Computed values

## Mg2Ir6B [Fm-3m]
r²SCAN results
DOS(EF): 0.71 per eV per atom

## EuBO3 [P-1]
r²SCAN results
elastic tensor component C24: -6.5 GPa
elastic tensor component C25: -13.7 GPa
elastic tensor component C26: -43.8 GPa
elastic tensor component C34: -27.7 GPa
elastic tensor component C35: -44.5 GPa
elastic tensor component C36: 6.5 GPa

## KGaCl3 [P2_1/c]
r2SCAN+rVV10 results
ΔE(VB1–VB2): 0.00 eV

## Ba4ZrAs4 [P4_2/nmc]
r2SCAN+rVV10 results
calculated bandgap energy: 1.12 eV

## BaZnO2 [Pna2_1]
r²SCAN results
hole effective mass along c: 4.5 m_0
m*h,a: 6.8 m_0
m*h,b: 8.3 m_0

## BaCuPaSe4 [P2_1/m]
r2SCAN+rVV10 results
cell volume per atom: 25.6 Å^3/atom

## HfIrGa [Pnma]
r²SCAN results
DOS(EF): 0.46 per eV per atom

## Ru2Pt3 [R-3m]
r²SCAN results
reflectance at 450 nm: 74 %
reflectance at 550 nm: 78 %
reflectance at 633 nm: 82 %
reflectance at 650 nm: 82 %